{"compound": "Br4 Cs1 Rb3", "space_group": "Pm-3m", "method": "PET-OMAD-S (machine-learned potential)", "atomic volume [A^3/atom]": 42}
{"compound": "Al1 Pt2 Ti1", "space_group": "P4mm", "method": "WC", "near-Fermi-level density of states (DOS, window half-width ≈ 0.2 eV) [states/eV per atom]": 0.527, "mean Fermi velocity ⟨vF⟩ [10⁵ m/s]": 3.051}
{"compound": "CdHgSe2", "space_group": "P-4m2", "method": "PET-OMAD-S (machine-learned potential)", "modulus of rigidity (Hill average) [GPa]": 14.48, "Hill-averaged Young's modulus [GPa]": 39.67, "c11 [GPa]": 75.69, "c12 [GPa]": 31.72, "c13 [GPa]": 45.53, "c33 [GPa]": 60.53}
{"compound": "Nb2 Ta1 W1", "space_group": "F-43m", "method": "DFT-PBE", "atomic volume [A^3/atom]": 18}